{"formula": "NiAs-type BaO", "sg": "P6_3/mmc, hexagonal", "xc": "rigid-ion Morse (force field)", "volume [Å³/atom]": 21}
{"formula": "Co2PdSn4", "sg": "R-3m", "case": "+1.5% biaxial strain in the (0001) plane", "xc": "DFT-PBEsol", "remark": "without LO-TO splitting", "highest-frequency Γ mode without LO–TO splitting [cm-1]": 211}
{"formula": "V2W2Ge3Si5", "sg": "P4mm, tetragonal", "xc": "HSEsol", "volume [Å³/atom]": 13}
{"formula": "LaLiTe2", "sg": "R-3m, rhombohedral", "xc": "r²SCAN+D4", "computed lowest direct bandgap [eV]": 2.322}
{"formula": "MgCdZn2Te4", "sg": "R3m", "xc": "MACE-MPA-0 (machine-learned potential)", "volume [Å³/atom]": 33}
{"formula": "Al3InP2SbAs", "sg": "Amm2, orthorhombic", "case": "pressurized to 4.5 GPa", "xc": "PET-MAD-S 1.6 (machine-learned potential)", "volume [Å³/atom]": 23}
{"formula": "NiLaSiN", "sg": "P4/nmm, tetragonal", "xc": "PET-OMAD-S (machine-learned potential)", "G_VRH [GPa]": 17.36, "Young's modulus (Voigt–Reuss–Hill average) [GPa]": 49.82, "c11 [GPa]": 171.1, "c12 [GPa]": 96.69, "c13 [GPa]": 92.62, "c33 [GPa]": 254.1}
{"formula": "NbAlO4", "sg": "F-43m, cubic", "case": "pressurized to 2 GPa", "xc": "DFT-r2SCAN", "lowest zone-center optical phonon frequency (negative if imaginary) [cm-1]": -68.46, "relative permittivity εr (electronic contribution, averaged over directions)": 2.224, "long-wavelength refractive index n∞ averaged over polarisation directions": 1.491, "signed birefringence (nε − nω)": 0.000}
{"formula": "ZnMn3S2Te2", "sg": "Pm, monoclinic", "xc": "DFT-HSE06", "lattice constant a [Å]": 7.230, "b-axis length [Å]": 4.216, "c-axis lattice parameter [Å]": 13.97, "density ρ [g/cm3]": 4.357, "average nearest-neighbour interatomic distance [Å]": 2.481, "angle between the a and c axes of the conventional cell [degrees]": 100.5}
{"formula": "GeSi5C2", "sg": "Pmm2", "case": "+2.4% uniaxial strain along [100]", "xc": "DFT-HSE06", "remark": "doubtful", "computed lowest direct bandgap [eV]": 0.284}
{"formula": "TaSnS3Se", "sg": "P3m1, trigonal", "xc": "rVV10", "bulk modulus K [GPa]": 41}
{"formula": "Al2Ga2InAs5", "sg": "Imm2, orthorhombic", "xc": "DFT-PBEsol", "speed of sound (longitudinal, polycrystalline) [km s⁻¹]": 4.960, "vt (polycrystal) [km s⁻¹]": 2.807, "θD from the mean sound velocity [K]": 323.2}
{"formula": "CuSc6P2", "sg": "P-62m, hexagonal", "xc": "DFT-HSE06", "computed band gap [eV]": 0.0}
{"formula": "NiAuBi3", "sg": "P21/m", "xc": "GAM", "density of states N(E) averaged over approximately EF ± 0.2 eV [states/eV per atom]": 0.473}
{"formula": "TaGa2Al", "sg": "I4/mmm", "xc": "DFT-r2SCAN", "remark": "doubtful", "300 K lattice-scattering resistivity in the basal plane [μΩ·cm]": 52.55, "phonon-limited resistivity along the c axis at room temperature [μΩ·cm]": 19.51, "e-ph coupling constant": 0.133, "mean free path le of conduction electrons at room temperature [nm]": 16.17}
{"formula": "Ca3BaSbTe2Cl", "sg": "Immm, orthorhombic", "xc": "DFT-r2SCAN", "remark": "doubtful: the cell and its end members may not have kept one structure", "ΔE_mix vs. I4/mmm Ba4SbTe2Cl and I4/mmm Ca4SbTe2Cl [meV/atom]": 33.45}